Computed values

When a surface O atom (bonded to H and Hf, and to Ti of the adsorbate; accepting an H bond from O; 0.1 Å above the adsorbate-free surface's top heavy atom) beside intact adsorbed Ti(OiPr)4 on hydroxylated monoclinic HfO2(-111), with 2.3 terminal OH and 2.3 bridging OH per nm² (coverage 0.57 per nm²) is calculated with r2SCAN ΔSCF on r2SCAN+rVV10 geometries (remark: its lab check passed, but had no case like this), the E_B(O 1s) (adsorbate-free surface E_vac = 0, calibrated to one experimental line) is 536.57 eV, the O 1s relative binding energy (substrate line set to zero) is 1.36 eV, the O 1s initial-state shift vs. the substrate line is 0.41 eV and the core-hole screening contribution to the O 1s BE shift relative to the substrate signal is 0.95 eV.
When a vacancy–N defect pair (v_{Hf}–N_{i}) in tetragonal HfAl3 (space group I4/mmm) (D022 structure) is calculated with r2SCAN meta-GGA, the point-defect relaxation volume from a 256-site supercell calculation is -1.2 Å^3, the d_min(defect–Al) is 1.89 Å, the d(N–vac) is 1.91 Å and the Bader charge of the N defect atom is -2.43 e.
We ran r2SCAN meta-GGA on Ge on Y's site next to a vacancy of O in cubic Y2O3 (space group Ia-3) (charge -1, on the Y site with 6 O at 2.25 to 2.33 Å) (remark: such values missed their lab check, which had only other elements) and found that its initial-state chemical shift of the yttrium 3d binding energy for one atom 4.2 Å from the centre of the defect, referenced to the perfect lattice is -0.51 eV and its initial-state chemical shift of the yttrium 3d binding energy for one atom 5.1 Å from the centre of the defect, referenced to the perfect lattice is -0.46 eV.
We ran HSE06 hybrid DFT on Cd on Ga's site in beta-Ga2O3 (space group C2/m) (charge +1, spin 1, on the Ga site with 6 O at a mean 2.00 Å, about Cs symmetry, nucleus: O with 3 Ga at 1.89 to 2.13 Å and 1 Cd at 2.13 Å, 2.99 Å from the atom with the most spin) and found that its Fermi contact hyperfine coupling a_iso of ¹⁷O is -16.1 MHz, its ¹⁷O dipolar hyperfine coupling T (A∥ = a_iso + 2T) is -22.0 MHz, its Voronoi atomic spin population ρ is 0.264 electrons, its s-projected spin magnetization within the atom's PAW sphere is 0.006 electrons and its p contribution to the site's PAW-sphere spin magnetisation is 0.232 electrons.
When O at an interstitial site near the interface between (11-20)-oriented 4H-SiC and its SiO2 overlayer (0.8 Å into the amorphous SiO2 from interface 1, bonded to 2 Si at charge 0, bonded to 2 Si at charge -2, Fermi level at the VBM of 4H-SiC, against O2 molecules) is calculated with r2SCAN meta-GGA (remark: one site in one model; includes a wider rearrangement of the stack; the defect moves or rebonds away from this site; not converged with the cell's size; its depth differs with its charge; not checked against measurements), the formation energy of the -2 charge state is 2.22 eV.
When the reaction O-Ru(EtCp)* + H2O → O-Ru(OH)* + EtCpH (co-reactant's ligand exchange; following O-H* + Ru(EtCp)(dmpd) → O-Ru(EtCp)* + Hdmpd; the grafted Ru is bonded to one O and one OH of the surface; dmpd = 2,4-dimethylpentadienyl) on α-cristobalite SiO2(101) terminated by 4.9 non-geminal single silanol groups per nm² (1.63 nm² cell) is calculated with RPBE//r2SCAN+rVV10 (remark: r2SCAN+rVV10 missed its lab check on barriers; a lower path may exist; a spin crossing wasn't calculated), the ΔE‡_rev, largest rise from a minimum to a saddle is 0.48 eV.
We ran rev-vdW-DF2//r2SCAN+rVV10 on the reaction O-H* + (O)2WF4* → (O)3WF3* + HF (later ligand exchange; following O-H* + WF6 → O-WF5* + HF and then O-H* + O-WF5* → (O)2WF4* + HF; the grafted W is bonded to two O and one OH of the surface) on hydroxylated α-Al2O3 (0001) with a bridging OH density of 15.3 nm⁻² (1.37 nm² cell) (remark: not checked against measurements) and found that its energy of the separated products relative to the initial state is 0.85 eV, its energy of reaction to the separated products at the best site found is 0.73 eV, its ΔE_r to the adsorbed state, before desorption is 0.37 eV and its ΔE for desorption of the volatile product is 0.48 eV.
We ran HSE06 hybrid DFT on nitrogen on the oxygen site near the interface of a-HfO2 on a-InGaZn4O7 (5.5 Å into the amorphous HfO2 from interface 2, at a site bonded to 4 Hf) (remark: one site in one model) and found that its net spin moment of the cell at charge +4 is 1 Bohr magnetons, its shortest bond length of the N atom, to O, charge state +4 is 1.309 Å, its IAO charge on the nitrogen atom (q = +4) is 0.07 e and its Hirshfeld spin on the main spin-bearing atom, N, q = +4 is 0.55 Bohr magnetons.
When the gas-phase protolysis TiCpCl3 + CH3OH → Ti(CH3O)Cl3 + CpH is calculated with ωB97X-D3(BJ), the entropy change of the reaction at 298 K and 1 bar is 15.9 J/(mol K) and the zero-point energy correction to the reaction enthalpy is -5.5 kJ mol⁻¹.
We ran r2SCAN meta-GGA on an In atom (bonded to 6 O and 1 H; to 6 O without the defect; 1.94 Å from the defect) at interstitial H (charge -1; as H on metal; nearest metals Ga at 1.9 Å, In at 1.9 Å, Ga at 3.0 Å, Ga at 3.2 Å and Ga at 3.5 Å) in amorphous In-Ga-O with In:Ga = 1:5 (remark: such values missed their lab check, which had only other elements; a learned potential made the glass; usually not the lowest form at this charge; the sign means little, as η is near 1) and found that its C_Q (e²qQ/h) of ¹¹⁵In is -170 MHz and its EFG asymmetry parameter η is 0.95.
We ran HSE06 hybrid DFT on an Ir substitutional on Ga in wurtzite GaN (charge -1, spin 3/2, about C3v symmetry, nucleus: N with 3 Ga at 1.90 Å and 1 Ir at 2.11 Å, 2.11 Å from the atom with the most spin) and found that its ¹⁴N HFC principal value A_ii (lowest in magnitude) is 3.70 MHz, its principal component of A(¹⁴N) with the second-largest magnitude is 3.70 MHz, its largest-magnitude principal component of the nitrogen-14 hyperfine interaction is 6.77 MHz and its core-polarization contribution to the ¹⁴N isotropic hyperfine coupling constant is -1.76 MHz.
We ran r2SCAN meta-GGA on interstitial C in zinc blende GaAs (space group F-43m) (charge 0, Cs but nearly C2v symmetry, local vibrational mode: the highest of 2, mainly a stretch of As-C) (remark: the ground state's spin is unsure) and found that its harmonic frequency ω is 779 cm^-1, its vibrational wavenumber in the harmonic approximation using a cell with 64 sites and a single k point is 785 cm^-1 and its harmonic wavenumber ν̃ with the defect's carbon-12 atom replaced by carbon-13 is 752 cm^-1.